Relaxed structures from a DFT study of N on O's site next to Si on La's site in La2O3 (P-3m1); at a 4-fold site of O

They can include metastable forms, forms that only their symmetry keeps from distorting, and reference structures, such as a clean host or a free molecule. Many lattices were held, and may come from another functional. Learned potentials proposed many of the starting structures, and made any amorphous part.

A supercell with the defect (27 La, 1 N, 41 O and 1 Si atoms), relaxed in r2SCAN:
70
Lattice="9.8381 -3.408 0 1.9676 -10.224 -6.127 -1.9676 10.224 -6.127" pbc="T T T"
La 1.991 -1.108 -10.814
La 5.904 -1.143 -10.803
La 7.895 -4.585 -10.742
La 0.029 2.288 -10.75
O 3.931 -2.273 -10.159
O 7.921 -2.247 -10.1
O 5.951 1.141 -10.094
O 1.938 1.16 -10.057
O 9.913 -5.686 -10.03
O 7.878 2.305 -8.386
O 5.926 -7.956 -8.338
O 3.903 -4.54 -8.298
O 7.88 -4.548 -8.295
O 1.983 -1.078 -8.288
O 5.904 -1.131 -8.333
O 0.013 2.358 -8.311
O 3.948 2.357 -8.264
O 9.767 -7.992 -8.192
La 1.94 -5.745 -7.664
La 5.898 -5.683 -7.689
La 9.858 -5.688 -7.661
La 3.926 -2.257 -7.722
La 7.904 -2.251 -7.7
La 1.974 1.21 -7.669
La 5.915 1.179 -7.694
La 0.026 4.68 -7.655
La 7.762 -9.229 -7.62
La 3.922 4.697 -7.627
O 1.945 3.655 -6.268
O 9.685 -10.369 -6.247
O 1.977 -3.365 -6.161
O 5.903 -3.395 -6.164
O 3.983 0.027 -6.153
O 3.959 -6.757 -6.114
O 9.796 -3.334 -6.104
O 7.84 -0.006 -6.132
O 5.918 -9.852 -5.987
O 7.817 -6.74 -6.017
O 5.909 3.325 -6.01
O -0.284 6.528 -6.011
O 4.275 6.63 -6.049
La 3.926 -4.557 -4.814
La 5.934 -1.128 -4.812
La 9.819 -7.892 -4.66
La 1.958 -1.09 -4.733
La 1.929 5.675 -4.668
La 5.917 -7.9 -4.607
La 7.857 -4.544 -4.621
La -0.046 2.245 -4.581
La 4.001 2.264 -4.632
La 7.852 2.258 -4.578
O 3.966 -2.27 -4.125
O 2.005 -5.631 -4.015
O 9.89 -5.625 -4.002
O 1.964 1.15 -4.019
O 3.901 4.522 -3.956
O 5.807 -5.542 -3.885
O 7.787 -2.225 -3.896
O 5.873 0.985 -3.878
O 0.001 4.478 -3.885
Si 3.877 -2.233 -2.423
O 7.951 -4.595 -2.193
N 2.426 -1.373 -2.152
O 3.912 -3.884 -2.125
O 5.341 -1.493 -2.084
O 0.001 2.179 -2.125
La 10.025 -5.685 -1.539
La 7.806 -2.351 -1.485
La 2.056 1.023 -1.541
O 0.121 -0.091 -0.046

A supercell with the defect (27 La, 1 N, 41 O and 1 Si atoms), relaxed in HSE06:
70
Lattice="9.8381 -3.408 0 1.9676 -10.224 -6.127 -1.9676 10.224 -6.127" pbc="T T T"
La 1.982 -1.091 -10.788
La 5.917 -1.145 -10.783
La 7.889 -4.597 -10.731
La 0.033 2.293 -10.727
O 3.929 -2.273 -10.167
O 7.93 -2.252 -10.096
O 5.948 1.135 -10.096
O 9.917 -5.69 -10.025
O 1.939 1.171 -10.046
O 7.865 2.309 -8.387
O 5.931 -7.947 -8.336
O 7.881 -4.555 -8.293
O 3.894 -4.539 -8.306
O 1.984 -1.068 -8.283
O 5.905 -1.137 -8.342
O 0.014 2.354 -8.307
O 3.951 2.358 -8.27
O 9.767 -7.994 -8.189
La 1.938 -5.747 -7.675
La 5.891 -5.675 -7.695
La 9.862 -5.696 -7.667
La 3.928 -2.26 -7.732
La 7.905 -2.258 -7.702
La 1.982 1.219 -7.675
La 5.908 1.173 -7.7
La 0.02 4.683 -7.658
La 7.758 -9.24 -7.623
La 3.916 4.704 -7.637
O 9.644 -10.402 -6.266
O 1.95 3.716 -6.307
O 1.97 -3.362 -6.17
O 5.892 -3.392 -6.177
O 3.998 0.04 -6.16
O 3.952 -6.728 -6.105
O 9.788 -3.324 -6.091
O 7.816 -0.028 -6.126
O 4.313 6.615 -6.067
O 5.898 -9.817 -6.007
O 7.819 -6.727 -5.986
O 5.902 3.299 -5.968
O -0.302 6.498 -6.024
La 3.919 -4.558 -4.809
La 5.935 -1.128 -4.807
La 1.953 -1.082 -4.732
La 1.916 5.664 -4.655
La 5.923 -7.893 -4.606
La 9.811 -7.879 -4.642
La 7.857 -4.552 -4.608
La -0.061 2.227 -4.558
La 4.02 2.26 -4.613
La 7.847 2.255 -4.574
O 3.957 -2.263 -4.15
O 1.991 -5.634 -4.016
O 9.896 -5.623 -4.001
O 1.965 1.159 -4.028
O 5.803 -5.536 -3.884
O 7.781 -2.231 -3.884
O 5.875 0.978 -3.865
O -0.003 4.466 -3.884
O 3.896 4.527 -3.95
Si 3.867 -2.227 -2.452
O 7.961 -4.606 -2.195
O 3.898 -3.875 -2.158
N 2.418 -1.365 -2.186
O 5.326 -1.491 -2.107
O 0.002 2.175 -2.12
La 10.04 -5.684 -1.549
La 7.806 -2.361 -1.486
La 2.066 1.018 -1.549
O 0.165 -0.115 -0.046

A supercell with the defect (27 La, 1 N, 41 O and 1 Si atoms), relaxed in PBEsol:
70
Lattice="9.8381 -3.408 0 1.9676 -10.224 -6.127 -1.9676 10.224 -6.127" pbc="T T T"
La 1.982 -1.087 -10.784
La 5.921 -1.143 -10.779
La 7.891 -4.603 -10.733
La 0.033 2.292 -10.727
O 3.931 -2.274 -10.16
O 7.926 -2.256 -10.09
O 5.946 1.134 -10.09
O 9.922 -5.689 -10.021
O 1.944 1.174 -10.041
O 7.864 2.313 -8.388
O 5.934 -7.946 -8.338
O 7.882 -4.56 -8.294
O 3.888 -4.543 -8.306
O 1.986 -1.065 -8.286
O 5.907 -1.135 -8.343
O 0.013 2.351 -8.314
O 3.953 2.365 -8.27
O 9.763 -7.995 -8.193
La 1.93 -5.749 -7.67
La 5.889 -5.672 -7.695
La 9.867 -5.697 -7.667
La 3.929 -2.261 -7.731
La 7.905 -2.262 -7.7
La 1.985 1.224 -7.674
La 5.907 1.172 -7.698
La 0.019 4.681 -7.659
La 7.758 -9.247 -7.624
La 3.906 4.711 -7.641
O 9.641 -10.407 -6.267
O 1.943 3.722 -6.311
O 1.964 -3.359 -6.173
O 5.887 -3.394 -6.19
O 4.002 0.048 -6.163
O 3.951 -6.734 -6.104
O 9.791 -3.324 -6.087
O 7.815 -0.028 -6.126
O 4.32 6.612 -6.077
O 5.902 -9.814 -6.01
O 7.827 -6.726 -5.968
O -0.296 6.49 -6.023
O 5.908 3.3 -5.947
La 3.915 -4.559 -4.817
La 5.937 -1.127 -4.816
La 1.952 -1.078 -4.74
La 1.907 5.66 -4.651
La 5.925 -7.889 -4.607
La 9.808 -7.874 -4.643
La 7.859 -4.555 -4.611
La -0.063 2.225 -4.56
La 4.023 2.261 -4.614
La 7.844 2.255 -4.576
O 3.957 -2.263 -4.167
O 1.987 -5.636 -4.018
O 9.9 -5.619 -3.993
O 1.966 1.159 -4.02
O 5.803 -5.536 -3.891
O 7.782 -2.237 -3.89
O 5.874 0.979 -3.867
O -0.008 4.465 -3.878
O 3.892 4.531 -3.947
Si 3.869 -2.228 -2.455
O 7.958 -4.608 -2.199
O 3.901 -3.894 -2.166
N 2.411 -1.358 -2.187
O 5.345 -1.487 -2.114
O -0.002 2.175 -2.125
La 10.037 -5.679 -1.548
La 7.802 -2.361 -1.488
La 2.063 1.025 -1.547
O 0.169 -0.117 -0.042

A supercell with the defect (27 La, 1 N, 41 O and 1 Si atoms), relaxed in RPBE:
70
Lattice="9.8381 -3.408 0 1.9676 -10.224 -6.127 -1.9676 10.224 -6.127" pbc="T T T"
La 1.993 -1.105 -10.824
La 5.905 -1.146 -10.811
La 0.029 2.29 -10.752
La 7.894 -4.589 -10.745
O 3.932 -2.274 -10.175
O 7.922 -2.248 -10.106
O 5.953 1.139 -10.102
O 1.938 1.163 -10.062
O 9.916 -5.684 -10.035
O 7.876 2.305 -8.382
O 5.931 -7.953 -8.333
O 3.9 -4.537 -8.305
O 7.881 -4.55 -8.295
O 1.986 -1.075 -8.29
O 5.903 -1.133 -8.339
O 0.012 2.356 -8.311
O 3.95 2.356 -8.267
O 9.769 -7.988 -8.19
La 1.94 -5.746 -7.668
La 5.896 -5.68 -7.692
La 9.862 -5.686 -7.663
La 3.926 -2.257 -7.729
La 7.904 -2.253 -7.703
La 1.976 1.212 -7.67
La 5.914 1.177 -7.698
La 0.024 4.675 -7.652
La 7.767 -9.229 -7.617
La 3.92 4.695 -7.626
O 9.687 -10.371 -6.253
O 1.944 3.654 -6.276
O 1.98 -3.361 -6.16
O 5.902 -3.394 -6.167
O 3.989 0.03 -6.154
O 3.957 -6.748 -6.115
O 9.796 -3.331 -6.104
O 7.838 -0.012 -6.135
O 4.274 6.626 -6.052
O 5.914 -9.856 -5.988
O 7.82 -6.733 -6.008
O 5.908 3.317 -6.001
O -0.277 6.532 -6.009
La 3.924 -4.557 -4.814
La 5.939 -1.127 -4.817
La 9.82 -7.889 -4.66
La 1.96 -1.089 -4.728
La 1.927 5.674 -4.676
La 5.919 -7.899 -4.612
La 7.856 -4.547 -4.622
La -0.046 2.239 -4.583
La 4.008 2.262 -4.632
La 7.852 2.259 -4.581
O 3.97 -2.267 -4.118
O 2.003 -5.631 -4.014
O 9.895 -5.622 -4
O 1.967 1.151 -4.02
O 3.898 4.521 -3.96
O 5.804 -5.541 -3.884
O 7.785 -2.227 -3.892
O 5.879 0.981 -3.874
O 0 4.472 -3.892
Si 3.874 -2.228 -2.401
O 7.953 -4.601 -2.189
O 3.907 -3.893 -2.102
N 2.412 -1.363 -2.139
O 0.004 2.178 -2.123
O 5.347 -1.484 -2.049
La 10.027 -5.683 -1.537
La 7.811 -2.354 -1.482
La 2.057 1.023 -1.541
O 0.124 -0.094 -0.049
